Calculated properties

| formula | symmetry | case | method | remark | result |
|---|---|---|---|---|---|
| Ti2GaC MAX phase | P63/mmc | r2SCAN structure | LAK | - | product ρλ of resistivity and mean free path (constant mean free path, along a) 12.5 ×10⁻¹⁶ Ω m²; product ρλ of resistivity and mean free path (constant mean free path, along c) 49.7 ×10⁻¹⁶ Ω m²; product ρλ of resistivity and mean free path (constant mean free path, from the conductivity's mean over directions) 16.6 ×10⁻¹⁶ Ω m² |
| a-HfO2 (6.7 OH/nm²) | - | (cyclopentadienyl)tris(dimethylamido)hafnium adsorbed on a full inhibitor layer of pyrrole (bound by pyrrole + OH* → C4H4N* + H2O; 3.3 per nm²), 1.19 nm² cell | transition-state theory on ωB97M-V//r2SCAN+rVV10 | not checked against measurements; one patch of a glass that a learned potential made; with estimated vibrations | Arrhenius activation energy of molecular desorption (250 °C) 1.07 eV; log10 of the rate constant of molecular desorption in s⁻¹ (150 °C) 6.4; log10 of the rate constant of molecular desorption in s⁻¹ (250 °C) 8.8; log10 of the rate constant of molecular desorption in s⁻¹ (350 °C) 10.5 |